Formula	Symmetry	Functional	Result
TaOI2	C2/m	r²SCAN+rVV10	m*h,∥c 0.82 m0; effective hole mass mh along the reciprocal axis a* 2.5 m0; hole effective mass along b 22 m0
trigonal ZnYLiP2	P3m1	r²SCAN shifted to the HSE06 gap	refractive index perpendicular to the c axis at 589 nm 4.09; refractive index at 589 nm for light polarized along c 4.19